[r2SCAN+rVV10] CdAsCl (P21/m): field gradient Vzz (Cl) = -6.71 ×10²¹ V/m², field gradient's asymmetry (Cl) = 0.08, quadrupole coupling size (Cl) = 13.3 MHz, highest NQR line (Cl) = 6.64 MHz
[r2SCAN+rVV10] ordered AgTe1.5S0.5 (Cc): field gradient Vzz (S) = 17.5 ×10²¹ V/m², field gradient's asymmetry (S) = 0.24, quadrupole coupling size (S) = 29.3 MHz, highest NQR line (S) = 14.8 MHz
[r2SCAN] Na2In2ZrS6 (C2/m): field gradient Vzz (Na) = -0.26 ×10²¹ V/m², field gradient's asymmetry (Na) = 0.06, quadrupole coupling size (Na) = 0.661 MHz, highest NQR line (Na) = 0.331 MHz, field gradient Vzz (In) = 3.53 ×10²¹ V/m², field gradient's asymmetry (In) = 0.20
[r2SCAN] Ag2 Ga2 Ge1 O6 (C2/m): field gradient Vzz (Ge) = -6.91 ×10²¹ V/m², field gradient's asymmetry (Ge) = 0.50, quadrupole coupling size (Ge) = 32.7 MHz, highest NQR line (Ge) = 5.35 MHz
[r2SCAN] Al1 Ge1 Y2 (Amm2): field gradient Vzz (Al) = 1.56 ×10²¹ V/m², field gradient's asymmetry (Al) = 0.62, quadrupole coupling size (Al) = 5.54 MHz, highest NQR line (Al) = 1.56 MHz, field gradient Vzz (Ge) = -3.27 ×10²¹ V/m², field gradient's asymmetry (Ge) = 0.19
[r2SCAN] Ge2 La1 Nb1 Ru1 (I-4m2): field gradient Vzz (La) = -9.07 ×10²¹ V/m², field gradient's asymmetry (La) = 0.00, quadrupole coupling size (La) = 45.2 MHz, highest NQR line (La) = 9.69 MHz, field gradient Vzz (Nb) = 2.59 ×10²¹ V/m², field gradient's asymmetry (Nb) = 0.00
[r2SCAN] Lu-123 (Ba2LuCu3O7): field gradient Vzz (Ba) = 11.0 ×10²¹ V/m², field gradient's asymmetry (Ba) = 0.88, quadrupole coupling size (Ba) = 62.8 MHz, highest NQR line (Ba) = 35.2 MHz, field gradient Vzz (Lu) = 3.44 ×10²¹ V/m², field gradient's asymmetry (Lu) = 0.52
[r2SCAN] Fe1 Ge3 Zr1 (Pbcm): field gradient Vzz (Zr) = 2.30 ×10²¹ V/m², field gradient's asymmetry (Zr) = 0.98, quadrupole coupling size (Zr) = 9.78 MHz, highest NQR line (Zr) = 2.60 MHz, field gradient Vzz (Fe) = 3.34 ×10²¹ V/m², field gradient's asymmetry (Fe) = 0.88